Calculated properties

We ran r2SCAN on PbSnSe3 (Amm2) (remark: doubtful: the cells may differ in a second way, such as a distortion that only some of them made, so their differences needn't come from the stated change) and found that its density of states within about 0.2 eV of the Fermi level is 0.181 states/eV per atom.
When IrNi5 (Cmmm) (on the lattice of CoNi5) is calculated with PBEsol, the density of states within about 0.2 eV of the Fermi level is 1.789 states/eV per atom, the spin polarisation near the Fermi level is -13.74 % and the largest spin moment on one atom is 0.299 μB.
When ReFe (C2/m) is calculated with PBEsol, the density of states within about 0.2 eV of the Fermi level is 1.045 states/eV per atom and the mean Fermi velocity is 3.412 10⁵ m/s.
When LaAlO (P4/nmm) (+2% biaxial strain in the (001) plane) is calculated with r2SCAN, the density of states within about 0.2 eV of the Fermi level is 0.490 states/eV per atom, the energy relative to the unstrained cell is 6.150 meV/atom and the mean in-plane stress, positive in tension is 2.186 GPa.